Calculated properties

Q: What does HSE06 hybrid DFT give for FeNi6 (10-11) [R-3] (12.3 Å thick film) (remark: doubtful: the run may have ended in a false, metastable or unconverged electronic or spin state)?
A: The work function Φ is 4.11 eV.

Q: What does r2SCAN meta-GGA give for the (110) surface of VW2Si6 [I4/mmm] (9.0 Å film)?
A: The work function Φ is 4.26 eV.

Q: What does DFT (PBEsol) give for RuPt5 (101) [P4/mmm] (8.0 Å thick film)?
A: The work function Φ is 5.43 eV.

Task: estimate the DFT (PBEsol) result for TiNbO4 (100) [Pmma] (7.8 Å thick film).
Answer: work function Φ 3.92 eV

Q: What does r2SCAN meta-GGA give for IrPt (001) [I4_1/amd] (7.8 Å thick film)?
A: The work function Φ is 5.68 eV.

Q: What does r2SCAN meta-GGA give for a slab cut parallel to the (10-10) plane of SnAs (~10 Å thick, outermost As replaced by P)?
A: The work function Φ is 5.02 eV.

Task: estimate the HISS+SOC result for Ti2Pt2Pd (100) [P4/mbm] (7.3 Å thick film).
Answer: work function Φ 4.47 eV

Q: What does r2SCAN meta-GGA give for K2NbCl2Br4 (001) [C2/m] (11.8 Å thick film)?
A: The work function Φ is 4.24 eV.